Simulation summary

With PBEsol ΔSCF on r2SCAN+rVV10 geometries, we obtain for a surface Ga atom (bonded to 3 As, and to As of the adsorbate; 0.5 Å below the adsorbate-free surface's top heavy atom) beside intact adsorbed AsH3 on bare GaAs(110) (coverage 0.74 per nm²) (remark: its lab check passed, but had no case like this; its calibration, in a metal, may not carry over) a core-level Ga 2p3/2 binding energy (from the vacuum level of the adsorbate-free surface, calibrated to one measured line) of 1121.83 eV.
Calculations on a surface Ga atom (bonded to 5 O; 1.7 Å below the adsorbate-free surface's top heavy atom) beside reacted AlMe3 (split into C2H6Al (on Ga and O) and CH3 (on Ga)) on bare β-Ga2O3(010) (coverage 0.73 per nm²) with PBEsol ΔSCF on r2SCAN+rVV10 geometries (remark: its lab check passed, but had no case like this; the surface is metastable, as it has a lower form; its calibration, in a metal, may not carry over; other products may be lower) yield a core-level Ga 2p3/2 binding energy (from the vacuum level of the adsorbate-free surface, calibrated to one measured line) of 1123.31 eV.
With r2SCAN ΔSCF on r2SCAN+rVV10 geometries, we obtain for a surface Ga atom (bonded to 4 O, and to Cl of the adsorbate; 2.3 Å below the adsorbate-free surface's top heavy atom) beside the adsorbed product of the step O-H* + O-ZrCl3* → (O)2ZrCl2* + HCl (earlier: ZrCl4 binds at O-H and loses Cl as HCl) on am-InGaZnO$_4$ with a surface OH concentration of 6.9 per nm² (coverage 0.86 per nm²) (remark: its lab check passed, but had no case like this; one small patch, and a learned potential made the glass; the surface is metastable, as it has a lower form; its calibration, in a metal, may not carry over; the product may have lower forms) a core-level Ga 2p3/2 binding energy (from the vacuum level of the adsorbate-free surface, calibrated to one measured line) of 1122.09 eV.
With PBEsol ΔSCF on r2SCAN+rVV10 geometries, we obtain for a surface Ga atom (bonded to 3 As, and to O of the adsorbate; 0.6 Å below the adsorbate-free surface's top heavy atom) beside intact adsorbed H2O2 on clean In$_{0.5}$Ga$_{0.5}$As(110) slab (coverage 0.69 per nm²) (remark: its lab check passed, but had no case like this; the alloy is an ordered stand-in; its calibration, in a metal, may not carry over; at best metastable, as a reacted form is lower) a core-level Ga 2p3/2 binding energy (from the vacuum level of the adsorbate-free surface, calibrated to one measured line) of 1121.76 eV.